Calculated properties

1. half-monolayer (2×1) phase of O in triply coordinated sites on Mo(110), P atom (in C4H10O3P; bonded to 3 O and C) of reacted BuPO3H2 (split into C4H10O3P (on Mo) and H (on O)), coverage 0.55 per nm²: PBEsol ΔSCF on r²SCAN+rVV10 geometries (remark: its lab check passed, but had no case like this; other products may be lower) P 2p3/2 core-level binding energy (CLBE, Fermi-level reference, aligned to one measured peak) 133.31 eV
2. NiSi2 (Fm-3m), fluorite-type structure, in tension along [111], other stresses relaxed: PBEsol (remark: past the first instability in r2SCAN) true stress at 27.5% elongation 25.1 GPa, true stress at 30% elongation 24.3 GPa
3. single interstitial Rh atom in a-AlN, Fermi level at mid-gap: PBEsol on r²SCAN geometries (remark: not checked against measurements; a learned potential made the glass; no lower charge was tried) minimum-energy charge state q -1 e
4. inward diffusion of Cl at the Si/Ti-terminated C54-TiSi2(131) surface, axes a < b < c, 1.4 Cl atoms/nm², from its most stable site on the surface to that 2.15 to 4.3 Å deep: r²SCAN+rVV10 on rescaled rev-vdW-DF2 geometries (remark: not checked against measurements; the saddle leads to a state with a displaced host atom) effective barrier for the overall process, ZPE not included 6.85 eV
5. tetragonal (P42/nmc) phase of HfO2 doped with Cr on 12.5% of cation sites, with 3.12% of the O sites vacant for charge compensation, stress-free, one quasi-random Hf28Cr4O62 cell: HSE06 on r²SCAN+rVV10 geometries (remark: the same calculation in r2SCAN+rVV10 missed its lab check; the tetragonal cell is distorted, and is tetragonal only on average) E − E_Pca2_1 3.3 meV per formula unit
6. wurtzite AlN (P63mc), Mo on Al's site, charge 0, spin 1/2, about Cs symmetry, nucleus: Mo with 5 N at 1.98 to 2.63 Å, part of the defect and with the most spin: r²SCAN on HSE06 geometries (remark: transition-metal guests' couplings missed their lab check; the ground state is unsure; the orbital term is left out, and may be large) isotropic ⁹⁵Mo hyperfine coupling a 69.6 MHz, molybdenum-95 axial hyperfine coupling b (A∥ = a + 2b) 22.9 MHz
7. the second transition state in the aqueous cleavage of the Ge-Ge bond of Ge(GeH3)(OH)2-GeH3 (a cluster model of germanium) by F⁻, 2 further explicit waters, etchant at 1 mol/L, associative path; at this point: Ge-Ge breaks: B3LYP-D4/C-PCM Ge–Ge_LG distance (LG: leaving group) 3.538 angstrom, absolute value of the imaginary frequency 46 cm⁻¹
8. clean (110) facet of InAs, etch step CHF3(g) → CHF2 (on 1 As) + F (on 1 In) (CHF3 breaking its C-F bond), 1.57 nm² cell: transition-state theory on HSE06-D3(BJ)//r²SCAN+rVV10 (remark: not checked against measurements) log10 of the elementary-step rate per free surface site in s⁻¹ from the gas at p = 1 Torr and T = 25 °C -19.6, log10 of the elementary-step rate per free surface site in s⁻¹ from the gas at p = 1 Torr and T = 250 °C -10.4, log10 of the elementary-step rate per free surface site in s⁻¹ from the gas at p = 1 Torr and T = 600 °C -5.3, log10 of the rate constant in s⁻¹ for reaction from the adsorbed state at 25 °C -13.5, log10 of the rate constant in s⁻¹ for reaction from the adsorbed state at 250 °C -2.7, log10 of the rate constant in s⁻¹ for reaction from the adsorbed state at 600 °C 3.1
9. ReF6 + BCl3 → ReClF5 + BCl2F ligand-exchange transition state in the gas phase, doublet path, step 2 of 2: ωB97X-D3(BJ) Re-F bond length (bond that breaks during the reaction) 2.29 angstrom, Mayer bond index of the Re-F bond that the reaction cleaves 0.26, B-Cl bond length (bond that breaks during the reaction) 2.11 angstrom, Mayer bond index of the B-Cl bond that the reaction cleaves 0.60, distance between the Re and Cl atoms that become bonded in the reaction 2.41 angstrom, Mayer bond order of the Re–Cl bond formed in the reaction 0.77
10. MoSi2 (I4/mmm), anti-site disordering, long-range order parameter 0.90, where 1 is ordered and 0 random, begun with parallel moments: r²SCAN on PBEsol geometries (remark: this functional tends to overestimate metals' moments; relaxed without spin) density of states at the Fermi level 0.21 states/(eV atom), total energy per atom referenced to the perfect lattice 0.167 eV atom⁻¹
11. gaseous Ti(C5Me5)(OMe)3, name: trimethoxo(pentamethylcyclopentadienyl)titanium: G0W0@ωB97X-D3(BJ)//ωB97X-D3(BJ) (remark: not checked against measurements) binding energy of occupied level 13 counted down from the HOMO, degenerate levels counted once 14.0 eV, binding energy of occupied level 14 counted down from the HOMO, degenerate levels counted once 14.2 eV, binding energy of occupied level 15 counted down from the HOMO, degenerate levels counted once 14.4 eV, binding energy of occupied level 16 counted down from the HOMO, degenerate levels counted once 14.5 eV, binding energy of occupied level 17 counted down from the HOMO, degenerate levels counted once 14.7 eV, binding energy of occupied level 18 counted down from the HOMO, degenerate levels counted once 15.0 eV
12. adsorbed Al monomer on compressively strained Cu(100) (3%, biaxial): PBEsol (remark: not checked against measurements) E_d (hopping, easiest direction) 0.512 eV, surface exchange barrier 0.862 eV
13. amorphous Ga-Zn oxide (Ga:Zn = 5:1), O atom (bonded to 3 Ga and 1 Zn; 3.04 Å from the defect) at an O vacancy holding one H (charge -1; as H on metal; the missing O was bonded to 3 Ga and 1 Zn; nearest metals Ga at 1.6 Å, Ga at 1.7 Å, Ga at 2.3 Å, Zn at 2.6 Å and Ga at 3.4 Å): r2SCAN (remark: such values missed their lab check; a learned potential made the glass; metals trap two of the electrons) nuclear quadrupole coupling constant C_Q of ¹⁷O 2.57 MHz, η_Q 0.06
14. m-ZrO2, tantalum-for-zirconium substitution neighboring a scandium-for-zirconium substitution, charge -1, spin 1/2, about C1 symmetry, nucleus: Zr with 7 O at 2.06 to 2.26 Å, 3.47 Å from the atom with the most spin: r²SCAN on HSE06 geometries (remark: hardly checked against measurements for such a metal; the isotropic part lacks core polarization; in a test radical the isotropic part was over 25% off the all-electron value) ⁹¹Zr anisotropic hyperfine coupling constant b (A∥ = a + 2b) -0.83 MHz
15. O adsorbed on clean Rh(111), coverage 4.0 nm⁻², removal of one surface atom as RhO2(g), 0.75 nm² cell: r²SCAN+rVV10 (remark: not checked against measurements; an upper bound; its electronic state is in doubt; r2SCAN+rVV10's magnetism here may be an artefact) ΔE_removal at the most favorable site found, with any ligands drawn from the surface 7.89 eV
16. AlF3, Al PKA, α-AlF3 structure, bonded to 6 F, 176-atom cell at 0 K, kicked about 3° off [11-20], 38° from pointing at a bonded neighbour, on a line that passes 0.2 Å from the Al atom 4.8 Å ahead, one trajectory after a recoil of 61.6 eV: RPBE on r²SCAN geometries (remark: not checked against measurements) trajectory's peak potential energy above that of the defect-free crystal 39.49 eV